First-principles data

- PdCrSb2 [P-3m1]: DFT-PBEsol lowest optical phonon frequency at Γ (imaginary shown as negative) 123.8 cm-1
- Ga4AlSb5 [Imm2]: DFT (LDA) lowest optical phonon frequency at Γ (imaginary shown as negative) 46.59 cm-1
- ordered Hg0.5Zn0.5Se [P6_3mc]: PET-OMAD-S (machine-learned potential) lowest optical phonon frequency at Γ (imaginary shown as negative) 23.57 cm-1
- ordered SrHf0.5Ti0.5O3 [I4/m]: DFT-PBE (remark: doubtful) lowest optical phonon frequency at Γ (imaginary shown as negative) -36.06 cm-1
- Ru-Fe-Ni compound RuFe2Ni [P4/mmm]: DFT-PBEsol lowest optical phonon frequency at Γ (imaginary shown as negative) 171.9 cm-1
- Ti3CN2 [Immm]: PET-OMAD-S (machine-learned potential) lowest optical phonon frequency at Γ (imaginary shown as negative) 260.2 cm-1
- L12 Ni3Pd: MACE-MPA-0 (machine-learned potential) lowest optical phonon frequency at Γ (imaginary shown as negative) 149.7 cm-1
- Ru-Co-Ni compound Ru2CoNi [Pmmm]: DFT-PBEsol lowest optical phonon frequency at Γ (imaginary shown as negative) 137.0 cm-1
- In2AlNP2 [P3m1]: PET-OMat-S (machine-learned potential) lowest optical phonon frequency at Γ (imaginary shown as negative) 61.11 cm-1
- W-Ag compound W2Ag [Fmmm]: MACE-MPA-0 (machine-learned potential) lowest optical phonon frequency at Γ (imaginary shown as negative) 33.80 cm-1
- Pd-Ni compound Pd2Ni3 [Immm]: MEAM (force field) lowest optical phonon frequency at Γ (imaginary shown as negative) 110.4 cm-1
- ordered In0.5Ga0.5S [R3m]: PET-OMat-S+D3(BJ) (machine-learned potential) lowest optical phonon frequency at Γ (imaginary shown as negative) 44.26 cm-1